Calculated properties

Formula  Symmetry  Case  Theory  Remark  Result
tetragonal Al4SbAs2P  P-42m  -  PET-OMat-S+D3(BJ) (machine-learned potential)  -  isotropic shear modulus μ (Hill approximation) 36.30 GPa; VRH-averaged elastic modulus E 93.05 GPa; highest Γ-point phonon frequency of the simulation cell 390.8 cm⁻¹; E_mix (ref. Al4As3P and Al4Sb3P, both P-43m) 20.73 meV atom⁻¹
trigonal CaCd2As2  P-3m1  (11-20) slab, film 4.5 angstroms in thickness  PET-OMAD-S+D3(BJ) (machine-learned potential)  -  specific surface energy 1.01 J m-2
Se5S4  P1  -  PBEsol+D3  doubtful  directional harmonic mean hole mass ⟨1/mh*⟩⁻¹ 0.376 m₀
tetragonal In3P2As  I-4m2  -  PBEsol  -  elastic Debye temperature θD 274.8 K